First-principles data

compound; symmetry; method; Ta quadrupolar coupling constant CQ (absolute value) [MHz]; position of the highest-frequency peak in the tantalum NQR spectrum [MHz]
orthorhombic Ca2N3Ta; Cmc2_1, #36; r²SCAN; 2202; 469